DFT results

crystal, space group, case, method, remark, result
4H-silicon carbide, P6₃mc, "pair made of a Si antisite on the C site and a Si antisite on the C site, 4H phase, q = +2, C lattice site with 4 C–Si distances of 1.88–1.90 Å", r²SCAN, such values missed their lab check; the frozen core may make Si's shifts 10 to 20% too large, initial-state Si 2p binding-energy shift from the perfect crystal (mean over 2 atoms 1.3 Å from the defect's centre) -0.48 eV; initial-state Si 2p binding-energy shift from the perfect crystal (one atom 1.8 Å from the defect's centre) 0.92 eV; initial-state Si 2p binding-energy shift from the perfect crystal (mean over 4 atoms 2.6 Å from the defect's centre) 0.34 eV; initial-state Si 2p binding-energy shift from the perfect crystal (one atom 3.3 Å from the defect's centre) 0.87 eV; initial-state Si 2p binding-energy shift from the perfect crystal (mean over 2 atoms 3.5 Å from the defect's centre) 1.02 eV
HfSiO4, I41/amd, "Bi on Hf's site, charge +1", r²SCAN, such values missed their lab check; the frozen core may make Si's shifts 10 to 20% too large, initial-state Si 2p binding-energy shift from the perfect crystal (mean over 2 atoms 3.0 Å from the defect's centre) 0.50 eV; initial-state Si 2p binding-energy shift from the perfect crystal (mean over 4 atoms 3.6 Å from the defect's centre) 0.46 eV
silicon, -, "pair made of a Ni interstitial defect and a substitutional S atom, charge state +2", r²SCAN, such values missed their lab check; one k-point can split like atoms by about 0.3 eV; the frozen core may make Si's shifts 10 to 20% too large, initial-state Si 2p binding-energy shift from the perfect crystal (one atom 4.6 Å from the defect's centre) 0.57 eV
α-quartz silica, P3₂21, "pair made of a Cu interstitial defect and Ga on the Si site, charge state 0", r²SCAN, such values missed their lab check, initial-state Si 2p binding-energy shift from the perfect crystal (one atom 4.1 Å from the defect's centre) 0.55 eV